First-principles data

ordered BaTe0.5Se1.5 (Immm, orthorhombic) was studied in r²SCAN+rVV10, where its unscreened Drude plasma frequency ħω_p equals 4.10 eV, its smallest principal value of unscreened ħω_p equals 0.16 eV, its energy of the lowest plasmon mode equals 2.74 eV, its interband absorption edge equals 1.71 eV, its extent of the optically clear region above the plasmon energy equals 0.00 eV and its opaque-surface solar absorptance α_sol equals 59 %.
Within r²SCAN, Ni4S (P-421c) is found to have an unscreened Drude plasma frequency ħω_p of 2.13 eV, a smallest principal value of unscreened ħω_p of 1.96 eV, an energy of the lowest plasmon mode of 20.94 eV, an opaque-surface solar absorptance α_sol of 45 %, a visible light transmission (VLT) through a 10 nm film of 25 % and a spectral width of the hyperbolic regime of 0.00 eV.
Within r²SCAN, BaMgGa4 (P6/mmm) is found to have an unscreened Drude plasma frequency ħω_p of 6.02 eV, a smallest principal value of unscreened ħω_p of 3.57 eV, an energy of the lowest plasmon mode of 11.74 eV, a localised surface plasmon Q factor (−ε1/ε2) for 633 nm light of 0.45, an opaque-surface solar absorptance α_sol of 35 % and a visible light transmission (VLT) through a 10 nm film of 21 %.
Y4AuO7 (C2/m, monoclinic) was studied in r²SCAN, where its unscreened Drude plasma frequency ħω_p equals 2.26 eV, its smallest principal value of unscreened ħω_p equals 0.01 eV, its energy of the lowest plasmon mode equals 1.70 eV, its interband absorption edge equals 2.66 eV, its extent of the optically clear region above the plasmon energy equals 0.96 eV and its opaque-surface solar absorptance α_sol equals 75 %.
Within r²SCAN, Eu3Ni4Ga4 (I-43m, cubic) is found to have an unscreened Drude plasma frequency ħω_p of 1.93 eV, an energy of the lowest plasmon mode of 13.22 eV, an opaque-surface solar absorptance α_sol of 43 %, a visible light transmission (VLT) through a 10 nm film of 30 % and an average interband ε₂ between 800 and 2500 nm of 42.
AgMnO3 (Cmmm) was studied in r²SCAN+U, where its unscreened Drude plasma frequency ħω_p equals 1.97 eV, its smallest principal value of unscreened ħω_p equals 1.29 eV, its energy of the lowest plasmon mode equals 8.82 eV, its opaque-surface solar absorptance α_sol equals 67 %, its visible light transmission (VLT) through a 10 nm film equals 44 % and its spectral width of the hyperbolic regime equals 0.00 eV.
Within r²SCAN, Ta2MnRu (Fm-3m, cubic) is found to have an unscreened Drude plasma frequency ħω_p of 4.48 eV, an energy of the lowest plasmon mode of 13.46 eV, an opaque-surface solar absorptance α_sol of 43 %, a visible light transmission (VLT) through a 10 nm film of 13 % and an average interband ε₂ between 800 and 2500 nm of 26.
BaAu9Bi2 (R-3m, rhombohedral) was studied in r²SCAN, where its unscreened Drude plasma frequency ħω_p equals 3.39 eV, its smallest principal value of unscreened ħω_p equals 3.14 eV, its energy of the lowest plasmon mode equals 10.72 eV, its opaque-surface solar absorptance α_sol equals 42 %, its visible light transmission (VLT) through a 10 nm film equals 21 % and its spectral width of the hyperbolic regime equals 0.00 eV.
CaYIr4 (F-43m, cubic) was studied in r²SCAN, where its unscreened Drude plasma frequency ħω_p equals 3.45 eV, its localised surface plasmon Q factor (−ε1/ε2) for 633 nm light equals 0.45, its opaque-surface solar absorptance α_sol equals 32 %, its visible light transmission (VLT) through a 10 nm film equals 13 % and its average interband ε₂ between 800 and 2500 nm equals 56.
Within r²SCAN, V2CoRh (P4/mmm, tetragonal) is found to have an unscreened Drude plasma frequency ħω_p of 5.44 eV, a smallest principal value of unscreened ħω_p of 4.57 eV, an energy of the lowest plasmon mode of 11.51 eV, a localised surface plasmon Q factor (−ε1/ε2) for 633 nm light of 0.09, an opaque-surface solar absorptance α_sol of 34 % and a visible light transmission (VLT) through a 10 nm film of 11 %.
Within r²SCAN, Cu3Ag (C2/m) is found to have an unscreened Drude plasma frequency ħω_p of 8.82 eV, a smallest principal value of unscreened ħω_p of 8.77 eV, a localised surface plasmon Q factor (−ε1/ε2) for 633 nm light of 1.7, an opaque-surface solar absorptance α_sol of 18 %, a visible light transmission (VLT) through a 10 nm film of 44 % and a spectral width of the hyperbolic regime of 0.00 eV.
Within r²SCAN, Ca2PdGa3 (P63/mmc, hexagonal) is found to have an unscreened Drude plasma frequency ħω_p of 4.28 eV, a smallest principal value of unscreened ħω_p of 4.08 eV, an energy of the lowest plasmon mode of 13.35 eV, a localised surface plasmon Q factor (−ε1/ε2) for 633 nm light of 0.60, an opaque-surface solar absorptance α_sol of 38 % and a visible light transmission (VLT) through a 10 nm film of 30 %.
La2Ni2Al (Immm, orthorhombic) was studied in r²SCAN, where its unscreened Drude plasma frequency ħω_p equals 3.47 eV, its energy of the lowest plasmon mode equals 12.25 eV, its localised surface plasmon Q factor (−ε1/ε2) for 633 nm light equals 0.14, its opaque-surface solar absorptance α_sol equals 39 %, its visible light transmission (VLT) through a 10 nm film equals 22 % and its spectral width of the hyperbolic regime equals 0.00 eV.
HfPdCuSi2 (I-4m2, tetragonal) was studied in r²SCAN, where its unscreened Drude plasma frequency ħω_p equals 4.55 eV, its energy of the lowest plasmon mode equals 18.16 eV, its opaque-surface solar absorptance α_sol equals 45 %, its visible light transmission (VLT) through a 10 nm film equals 22 %, its spectral width of the hyperbolic regime equals 0.00 eV and its average interband ε₂ between 800 and 2500 nm equals 31.
Cr3B4 (Immm, orthorhombic) was studied in r²SCAN, where its unscreened Drude plasma frequency ħω_p equals 2.87 eV, its opaque-surface solar absorptance α_sol equals 42 %, its visible light transmission (VLT) through a 10 nm film equals 22 % and its average interband ε₂ between 800 and 2500 nm equals 45.
Within r²SCAN, Hf5Sn4 (P63/mcm, hexagonal) is found to have an unscreened Drude plasma frequency ħω_p of 3.12 eV, a smallest principal value of unscreened ħω_p of 2.53 eV, an opaque-surface solar absorptance α_sol of 47 %, a visible light transmission (VLT) through a 10 nm film of 25 % and an average interband ε₂ between 800 and 2500 nm of 27.
Within r²SCAN, Ti2Rh9Sn (P4/mmm, tetragonal) is found to have an unscreened Drude plasma frequency ħω_p of 4.52 eV, a smallest principal value of unscreened ħω_p of 3.52 eV, an energy of the lowest plasmon mode of 21.67 eV, a localised surface plasmon Q factor (−ε1/ε2) for 633 nm light of 0.18, an opaque-surface solar absorptance α_sol of 32 % and a visible light transmission (VLT) through a 10 nm film of 11 %.
Within r²SCAN, KBaAu2H6 (C2/c, monoclinic) is found to have an unscreened Drude plasma frequency ħω_p of 2.34 eV, a smallest principal value of unscreened ħω_p of 1.36 eV, an opaque-surface solar absorptance α_sol of 69 %, a visible light transmission (VLT) through a 10 nm film of 79 %, a spectral width of the hyperbolic regime of 0.00 eV and an average interband ε₂ between 800 and 2500 nm of 7.8.
MgNiAs (P4/nmm, tetragonal) was studied in r²SCAN, where its unscreened Drude plasma frequency ħω_p equals 4.02 eV, its smallest principal value of unscreened ħω_p equals 3.57 eV, its energy of the lowest plasmon mode equals 17.52 eV, its opaque-surface solar absorptance α_sol equals 54 %, its visible light transmission (VLT) through a 10 nm film equals 46 % and its spectral width of the hyperbolic regime equals 0.00 eV.
Within r²SCAN, La2Mg3Pt2Al (Cm, monoclinic) is found to have an unscreened Drude plasma frequency ħω_p of 3.00 eV, a smallest principal value of unscreened ħω_p of 2.42 eV, an energy of the lowest plasmon mode of 12.42 eV, a localised surface plasmon Q factor (−ε1/ε2) for 633 nm light of 0.09, an opaque-surface solar absorptance α_sol of 41 % and a visible light transmission (VLT) through a 10 nm film of 24 %.
Within r²SCAN, La4O2Se3 (C2/m, monoclinic) is found to have an unscreened Drude plasma frequency ħω_p of 2.47 eV, a smallest principal value of unscreened ħω_p of 1.03 eV, an energy of the lowest plasmon mode of 1.55 eV, an extent of the optically clear region above the plasmon energy of 0.39 eV, an opaque-surface solar absorptance α_sol of 67 % and a visible light transmission (VLT) through a 10 nm film of 82 %.
Within r²SCAN, Mg3Cu5 (P4/mmm) is found to have an unscreened Drude plasma frequency ħω_p of 7.99 eV, an energy of the lowest plasmon mode of 12.85 eV, a localised surface plasmon Q factor (−ε1/ε2) for 633 nm light of 2.0, an opaque-surface solar absorptance α_sol of 19 %, a visible light transmission (VLT) through a 10 nm film of 38 % and a spectral width of the hyperbolic regime of 0.00 eV.
Within r²SCAN, Zr3Cu4Sn4 (Immm, orthorhombic) is found to have an unscreened Drude plasma frequency ħω_p of 3.10 eV, a smallest principal value of unscreened ħω_p of 2.93 eV, an energy of the lowest plasmon mode of 15.01 eV, an opaque-surface solar absorptance α_sol of 48 %, a visible light transmission (VLT) through a 10 nm film of 18 % and a spectral width of the hyperbolic regime of 0.00 eV.
Within r²SCAN, Sc2AuGa (P4/mmm, tetragonal) is found to have an unscreened Drude plasma frequency ħω_p of 4.24 eV, a smallest principal value of unscreened ħω_p of 4.15 eV, an energy of the lowest plasmon mode of 12.91 eV, a localised surface plasmon Q factor (−ε1/ε2) for 633 nm light of 0.15, an opaque-surface solar absorptance α_sol of 44 % and a visible light transmission (VLT) through a 10 nm film of 30 %.